First-principles data

HSEsol predicts that Pd2V3 [I4/mmm] has a near-Fermi-level density of states (DOS, window half-width ≈ 0.4 eV) of 0.611 states/eV per atom. DFT-HSE06 gives K substituting for Ce in CeNi2Al3 [P6/mmm] (1 in 6) a near-Fermi-level density of states (DOS, window half-width ≈ 0.4 eV) of 0.597 states/eV per atom. DFT-r2SCAN predicts that the Pd_Au defect in CuAu2 [I4/mmm] (site fraction 1/18) has an average distance from the dopant site to its 12 nearest neighbors of 2.810 Å and a change in average atomic volume of -0.661 %. DFT-PBEsol predicts that the (110) surface of CsSnSb [C2/m] (8.4 Å film) has a computed band gap of 0.33 eV. DFT (LDA) gives Ti2HfSiC4 [P3m1] a computed maximum gap around the Fermi energy of 0.645 eV and a computed E_LUMO − E_HOMO of 0.645 eV. PET-OMAD-S (machine-learned potential) gives MoTaNb6 [Cmcm] an atomic volume of 17.2 Å^3/atom. DFT-PBEsol predicts that Co5Ba2Ge4 [C2/m] has a computed band gap of 0.00 eV. N12 gives Se substituting for S in Ag2Cu2TiS4 [I-42m] (1 in 16) a computed maximum gap around the Fermi energy of 1.566 eV and a computed E_LUMO − E_HOMO of 1.566 eV. DFT-r2SCAN predicts that the (110) facet of In3Mg8 [C2/m] (thickness t = 8.1 Å) has an E_vac − EF of 3.44 eV. DFT-r2SCAN gives the Ag_Ge defect (site 2 of 2) in Pd2Ge [P31m] (site fraction 1/9) (remark: doubtful) a substitution energy of 1.60 eV. DFT (LDA) gives a 2D sheet of USb2O6 [C2/m] (2 monolayers) a harmonic average of the effective mass of holes over crystal directions of 1.702 m_e. HSE03 gives the (001) facet of TiRbSe2 [C2/c] (thickness t = 11.0 Å) a max. atomic spin moment ms of 0.893 μB. DFT (LDA) gives the Cl_S defect in ordered ZnS0.25Se0.75 [P-43m] (site fraction 1/4) (remark: doubtful: it includes the strain energy of another functional's geometry) a substitution energy of 1.54 eV. DFT-r2SCAN predicts that Cu substituting for Zn in Cd2ZnSSe2 [Cmc21] (1 in 6) has a substitution energy of 1.91 eV. DFT-PBEsol predicts that the O_N defect (site 1 of 2) in Al4N3P [Cmc21] (site fraction 1/18) has a net μ_spin per cell of 1 μB and a max. atomic spin moment ms of 0.077 μB. rev-vdW-DF2 gives Sn4AgPd [P4/mmm] (remark: doubtful: it includes the strain energy of another functional's geometry) an E_f of -0.07 eV per atom. DFT-r2SCAN gives the (11-20) surface of GdGa2 [P6/mmm] (6.3 Å film) (remark: doubtful: it includes the strain energy of another functional's geometry) a surface formation energy of 1.38 J/m². PET-OMat-S (machine-learned potential) predicts that the (001) surface of PtCuZn3 [C2/c] (4.3 Å film) has a surface formation energy of 0.91 J/m². optB88-vdW gives PtSn4S5Se5 [Cm] a computed lowest direct bandgap of 0.825 eV. GLLB-SC predicts that Nb2O5 [C2/m] (remark: doubtful: a label or description may not fit the structure that was computed) has a harmonic average of the effective mass of holes over crystal directions of 1.525 m_e. DFT-HSE06 predicts that Zn2CdMg2O5 [C2] has a computed maximum gap around the Fermi energy of 2.909 eV and a computed E_LUMO − E_HOMO of 2.909 eV. PBEsol+DMFT gives Cd substituting for Pd (next to 3 Ni and 9 Pd) in Pd5Ni [R32] (1 in 20) a maximum long-time d-shell magnetic moment in the paramagnetic phase of 0.863 μB and a largest instantaneous d-shell moment m_inst of 1.044 μB. DFT-HSE06 predicts that the (100) surface of Hf2Al [I4/mcm] (6.8 Å film) (remark: doubtful: it includes the strain energy of another functional's geometry) has a surface formation energy of 2.17 J/m². DFT-r2SCAN gives Mg4Se3S [P-43m] a bulk modulus of 53 GPa. vdW-DF3-opt2 gives the (10-10) facet of SnPt3Sc2 [P-3m1] (thickness t = 8.0 Å) (remark: doubtful: it includes the strain energy of another functional's geometry) a surface formation energy of 1.38 J/m². DFT-r2SCAN gives LiCs2Sb [Cmcm] an absorption edge at α = 10 μm⁻¹ of 2.038 eV, a power reflection coefficient at 589 nm of 33.40 %, a real part of the complex refractive index at 589 nm of 3.602, a k (589 nm) of 0.673, a real part of the complex refractive index at 193 nm of 1.016 and a k (193 nm) of 0.978. PBEsol+DMFT gives the (001) facet of Ga2InPd8 [Immm] (thickness t = 6.1 Å) (remark: doubtful: differences from other cells or methods may come from unequal k-meshes, smearings or other settings) an effective mass enhancement of 1.016. DFT-PBEsol gives NiSr2Ge [R3m] a lowest zone-center optical phonon frequency (negative if imaginary) of 76.55 cm^-1. vdW-DF3-opt1 predicts that Sc4SeTe5 [C2/m] has a near-Fermi-level density of states (DOS, window half-width ≈ 0.4 eV) of 0.240 states/eV per atom. DFT-r2SCAN gives the Cd_In defect in InCu2Ba [R-3m] (site fraction 1/8) a unit-cell parameter a of 4.521 Å, a unit-cell edge length c of 17.00 Å, an average distance from the dopant site to its 6 nearest neighbors of 2.627 Å and a change in average atomic volume of -0.260 %. HISS predicts that the Te_Zn defect in perovskite ZnGeO3 [Pnma] (site fraction 1/8) has a computed maximum gap around the Fermi energy of 3.473 eV and a computed E_LUMO − E_HOMO of 3.473 eV. DFT-r2SCAN predicts that vanadium incorporated on the zirconium sublattice in ZrY4Si3 [P-31m] (site fraction 1/4) has a unit-cell parameter a of 8.301 Å, a unit-cell edge length c of 6.172 Å, an average distance from the dopant site to its 8 nearest neighbors of 2.808 Å and a change in average atomic volume of -1.858 %.